{"formula": "Na2TlCeI6", "sg": "R3", "xc": "r2SCAN+U", "volume [Å³ per atom]": 43.1}
{"formula": "Pu2CeK3S6", "sg": "C2/m", "xc": "r2SCAN+rVV10 shifted to the HSE06 gap", "refractive index at long wavelengths": 2.10, "electronic permittivity": 4.39, "refractive index at 589 nm": 2.19, "birefringence at long wavelengths": 0.197, "birefringence at 589 nm": 0.268, "onset of direct absorption at 1 per μm [eV]": 2.53}
{"formula": "Ga2Ca3Si3", "sg": "Cmcm", "xc": "r²SCAN", "permittivity at 633 nm (ε1)": 9.2, "permittivity at 633 nm (ε2)": 13}
{"formula": "ULa2Ba3N6", "sg": "C2/m", "xc": "r²SCAN", "nearest neighbours (U–N) [Å]": 2.22, "nearest neighbours (La–N) [Å]": 2.60, "nearest neighbours (Ba–N) [Å]": 2.77}